Calculated properties

YCu2Si2 (I4/mmm), (101) surface / r2SCAN meta-GGA / surface energy 1.69 J/m2
vaterite CaCO₃ (Cc model), (010) facet / r2SCAN meta-GGA / surface energy 1.01 J/m2; vs measured: CaCO3 (R-3c): surface energy = 0.23 J/m² (single crystal, solid-vapour)
Au1 B3 Bi1 C3 Ca1 Sc1(10-17) surface (R3) / r2SCAN meta-GGA / surface energy 1.12 J/m2
C4 Cu1 Ga7 Ta16(11-20) surface (R3m) / r2SCAN meta-GGA / surface energy 2.58 J/m2
Ba1 Ge1 N4 Zn3(001) surface (Cm) / r2SCAN meta-GGA (remark: may be polar) / surface energy 0.99 J/m2
braggite PdPt₃S₄(120) surface / r2SCAN meta-GGA / surface energy 1.07 J/m2
V2BeSi3 (C2221), (111) surface / r2SCAN meta-GGA / surface energy 2.12 J/m2
Fe2 Ni1 Pd1(001) surface (P4/mmm) / r2SCAN meta-GGA / surface energy 2.24 J/m2
S2 Si1 Zn2(010) surface (Pmn2₁) / r2SCAN meta-GGA / surface energy 0.46 J/m2
B4 N1 Zr3(10-13) surface (P-6m2) / r2SCAN meta-GGA / surface energy 2.95 J/m2
ordered In₀.₅Al₀.₅F₂(001) surface (Cc) / r2SCAN meta-GGA (remark: may be polar) / surface energy 1.65 J/m2
O6 Pt2 Ti1(210) surface (Pnn2) / r2SCAN meta-GGA / surface energy 1.50 J/m2
Au2 Ta1(11-20) surface (P6/mmm) / r2SCAN+rVV10 / surface energy 2.23 J/m2
Fe16 Mn1 Si8 Ti7(0001) surface (R3m) / r2SCAN meta-GGA / surface energy 2.61 J/m2
ZrNb3N3 (Pm-3m), (100) surface / DFT (PBEsol) / surface energy 1.87 J/m2
WO3 (P212121), (100) surface / r2SCAN meta-GGA (remark: may be polar) / surface energy 2.27 J/m2
O2 V1(100) surface (Pbcn) / r2SCAN meta-GGA / surface energy 0.83 J/m2
Fr2Si4O9 (C2/m), (001) surface / r2SCAN meta-GGA / surface energy 0.23 J/m2
F4 In1 Tb1(0001) surface (P3m1) / r2SCAN meta-GGA (remark: may be polar) / surface energy 1.49 J/m2
Ag1 Zn3(10-10) surface (P-6m2) / r2SCAN meta-GGA / surface energy 0.82 J/m2
CaV2O6 (C2/m), (20-1) surface / r2SCAN meta-GGA / surface energy 0.44 J/m2
Bi6 O12 Pb1(-111) surface (P-1) / r2SCAN meta-GGA / surface energy 0.16 J/m2
Li2InAl (Pmma), (021) surface / r2SCAN meta-GGA / surface energy 0.70 J/m2
Rb6MgTl6Sn6 (R-3), (11-20) surface / r2SCAN meta-GGA / surface energy 0.19 J/m2